[r2SCAN] bare cubic TaN(100), recoil ejection of N from the surface, velocity given to the outermost N atom at 25° from the outward normal, random unshadowed azimuth, N-Ta bonds to the surface: 5, 0.77 nm² cell, T = 0 K: mean length of its N–Ta bonds with the surface prior to the kick = 2.25 angstrom, q_Bader of the kicked N (before the kick) = -1.73 e, average net atomic charge (Bader) per Ta atom bonded to it before the recoil is applied = 1.79 e